Computed values

At the DFT-PBEsol level, the (100) F2 Ra2 Te1 surface in I4/mmm, tetragonal (film thickness 4.4 Å) shows an E_surf of 0.43 J/m^2.
According to DFT-PBEsol, the (001) pyrite-type PbO2 surface (film thickness 10.8 Å) has an electron affinity χ of 7.51 eV.
According to DFT (r2SCAN), Mn1 S2 Se4 Ti2 in C2/m, monoclinic (remark: doubtful: it includes the strain energy of another functional's geometry) has a mixing energy relative to Ti2MnSe6 and Ti2MnS6 in the C2/m structure of -2.383 meV per atom.
According to DFT (LDA), aluminum-site iron (site 2 of 5) in Al3 Ti1 in I4/mmm, tetragonal (with 8.33% iron) has an average DOS within approximately ±0.4 eV of the Fermi level of 0.559 states/eV per atom, a spin polarization near E_F of -9.30 %, a cell spin magnetic moment of 0.984 μ_B and a largest atomic spin magnetic moment of 1.134 μ_B.